Compound, Symmetry, System, Method, Remark, Step formation energy per length (extrapolated to an isolated step from terraces 5.4 to 16.1 Å wide) [meV/Å]
Cu (copper), #225, "[1-10]-oriented step edge on the (110) face, unreconstructed, one layer high", GGA-PBEsol, the same calculation in r2SCAN+rVV10 missed its lab check; not converged with the slab's thickness or the k-mesh, 2.3